Simulation summary

Formula & Case & Theory & Remark & 0/-2 CTL referenced to the 4H-SiC VBM [eV] \\
\hline
carbon interstitial (C_i) in the vicinity of the SiO₂–4H-SiC(11̄00) interface & host: amorphous SiO₂, depth from interface 2: 1.0 Å, coordination at charge +2: 1 C + 3 Si, at charge -2: 1 C + 2 Si & TASK & one site in one model; one charge is only metastable; includes a wider rearrangement of the stack; the defect moves or rebonds away from this site; not converged with the cell's size; its depth differs with its charge; the same calculation in HSE06 missed its lab check & 3.54 \\